Crystal, Space group, System, Theory, Remark, Result
"Si0.5Ge0.5(100)-p(2×2) buckled-dimer surface, no adsorbates", -, "etch step (*Ge)(*GeF)(*Si)SiF → (*Ge)(*Si)SiF2 + *Ge (F moving from its neighbour; once the site has reacted with 1 F2), 1.22 nm² cell", r2SCAN+rVV10, not checked against measurements; one random arrangement of the alloy, reaction energy 0.10 eV
Ge atom dissolved interstitially in amorphous Ir45Ta55, -, "relaxed from the largest voids, mean over sites", PBEsol on r2SCAN geometries, the same calculation in r2SCAN missed its lab check; a learned potential made the glass; some hops end in hardly any well; single hops understate the barrier to diffusion, min E_m (single hop) 1.13 eV
a-In–Ga–Zn–O with cation ratio In:Ga:Zn = 2:1:3, -, nearest metal to an H on metal at interstitial H (charge -1), LAK on r2SCAN geometries, "such values missed their lab check, which had only other elements; a learned potential made the glass; some sites include a lasting rearrangement of the glass; most sites probably have a lower form", "unsigned ¹¹⁵In QCC (C_Q), avg. of 6 In sites 331 MHz; ¹¹⁵In nuclear quadrupole coupling constant C_Q (absolute value, minimum over 6 indium sites) 118 MHz; max. absolute ¹¹⁵In QCC (C_Q, 6 In sites) 466 MHz; 1σ spread in the magnitude of C_Q(¹¹⁵In) across 6 In sites 117 MHz; mean abs(C_Q) of ¹¹⁵In over 3 sites coordinated by 4 O and 1 H 355 MHz; mean abs(C_Q) of ¹¹⁵In over 3 sites coordinated by 5 O and 1 H 307 MHz"
SiO2 on Si0.5Ge0.5(001) strained to Si, -, Si atom (bonded to 3 O at 1.62 to 1.66 Å and 1 Si at 2.47 Å; 1.3 Å from the defect's centre; 5.6 Å into the amorphous SiO2 from the interface) at an O vacancy (charge 0; 5.6 Å into the amorphous SiO2 from the interface) in a stack, HSE06 ΔSCF, atoms' shifts narrowly missed their lab check; one small model of the interface; the alloy is an ordered stand-in; the frozen core made Si's shifts 12% too large in test molecules, "ΔBE (Si 2p, same atom, with defect minus without) -0.56 eV"
(001)-oriented polar orthorhombic Hf0.5Zr0.5O2 (space group Pca2_1) between short-circuited titanium-terminated TiN(111) electrodes, -, "8 cation planes thick, ordered alloy, rock-salt TiN strained to fit the film, abrupt single-domain model, polarization counted from cubic fluorite, with 1/2 H added for each outermost cation at its top interface, at the bottom electrode", LDA on r2SCAN+rVV10 geometries, the same calculation in r2SCAN+rVV10 missed its lab check; includes any change in the interface's bonding, switching-induced shift of the electron injection barrier (P away from minus toward the electrode) 0.48 eV
"slab model of the orthorhombic Pca21 Hf0.5Zr0.5O2 (100) surface (free-standing, 6 cation layers)", -, "polar axis c, Hf and Zr in alternate planes, 1×2 cell, bare, doped with 2 Lu for Hf and 1 O vacancy per 51 Å² cell, dopants in the middle layers", r2SCAN on r2SCAN+rVV10 geometries, not checked against measurements; includes a rearrangement of a face, solution energy of Lu taking up bixbyite Lu2O3 and giving off monoclinic HfO2 0.530 eV per Lu
bilayer of H-MoSeTe (Se-Mo-Te from the bottom) in AbA BaB stacking, -, "sites lettered from the bottom, anions in capitals", rev-vdW-DF2 with spin-orbit coupling, not checked against measurements, theoretical E_g 0.67 eV
"hydrogen interstitial defect in a-In-Hf-O, In/Hf = 5/1", -, "charge +1, as a hydroxyl whose O is bonded to In at 2.22 Å, In at 2.40 Å, Hf at 2.43 Å, with the next O 1.82 Å from H", r2SCAN meta-GGA, a learned potential made the glass; this method's wavenumbers just missed their lab check, harmonic O-H stretching frequency 3365 cm-1; length of the O–H bond 0.985 Å; H Bader charge 0.60 e
Ni2Si, Pnma, "Nb on Ni's site, the lowest of the inequivalent sites", optB86b-vdW on r2SCAN geometries, not checked against measurements, "Nb impurity formation energy, referenced to bulk Nb and bulk Ni 0.90 eV"
"loss of one H atom from adsorbed HCOOH to the Ir(211) surface, leaving COOH* and H*, at a CO precoverage of 9.1 per nm²", -, 1.09 nm² cell, harmonic transition-state theory on rev-vdW-DF2, this method missed its lab check on clean surfaces' barriers; any barrier to entering the layer is left out, log10 of the unblocked reaction probability per gas-surface encounter at 300 °C (no blocking by the layer) -5.6
a-Ga2O3, -, "Ga atom (bonded to 5 O; 2.48 Å from the defect) at interstitial H (charge +1; as a hydroxyl; nearest metals Ga at 2.5 Å, Ga at 2.5 Å, Ga at 2.8 Å, Ga at 2.9 Å and Ga at 3.2 Å)", LAK on r2SCAN geometries, such values missed their lab check; a learned potential made the glass; includes a lasting rearrangement of the glass, ⁷¹Ga NMR quadrupolar coupling parameter C_Q -9.6 MHz
reaction Ru(PhEt)(chd)* → Ru(cyclo[C(CH2CH2)CHCHCHCHCH])(chd)* + H* on Ru(10-15) precovered with 1.2 PhEt per nm², -, "1.69 nm² cell, PhEt: ethylbenzene, chd: 1,3-cyclohexadiene", harmonic transition-state theory on rev-vdW-DF2, "this method missed its lab check on clean surfaces' barriers; an adsorbate's ring lies on the surface, and has nearly left its metal; may be too fast, as any rise to the separated fragments isn't counted", "log10(k_1/s⁻¹), forward step, T = 200 °C 3.3; log10(k_1/s⁻¹), forward step, T = 300 °C 4.8; log10(k_1/s⁻¹), forward step, T = 400 °C 6.0"
α-cristobalite SiO2(101) with a single-silanol density of 4.9 nm⁻², -, "band of the C-O stretch of CO bonded to Ru (the higher in wavenumber of 2 such; one mode per cell) at the reacting site after the step O-Ru(C5H5)(CO)2* + H2O → O-Ru(OH)(CO)2* + CpH (earlier: RuCpEt(CO)2 binds at O-H and loses Et as C2H6), 1.6 nm² cell", DFT (PBEsol), not checked against measurements; the product may have lower forms, out-of-plane IR intensity per cell 220 km/mol
YAG (YAG), -, K_Y defect, DD-RSH-CAM, this charge state isn't settled, "shortest K–O bond length, q = +2 2.34 Å; off-center distance of the K dopant, charge state +2 0.35 Å"
orthorhombic Hf0.5Zr0.5O2(100)/amorphous SiO2 stack, -, Zr atom (bonded to 6 O at 2.05 to 2.22 Å and 1 Cl at 2.40 Å; bonded to the added Cl; 1.7 Å into the orthorhombic Hf0.5Zr0.5O2 from the interface) at an O vacancy with added Cl (charge +1; 0.6 Å into the orthorhombic Hf0.5Zr0.5O2 from the interface) in a stack, HSE06 ΔSCF, atoms' shifts narrowly missed their lab check; one small model of the interface; the alloy is an ordered stand-in, ΔE_B(Zr 3d) relative to the mean defect-free o-Hf0.5Zr0.5O2 line 0.09 eV
the aqueous equilibrium [Au(C3H4N2)(H2O)]⁺ ⇌ [Au(C3H4N2)(OH)] + H⁺, -, "ligand, in any protonation state: pyrazole", ωB97M-V/SMD//B3LYP-D4 with no outer waters and a literature proton hydration energy, this method missed its lab check; the method's mean absolute error on like measurements is 4.1 log units, ionisation constant pKa at 25 °C 2.7; ΔG°_rxn(25 °C) 15.6 kJ/mol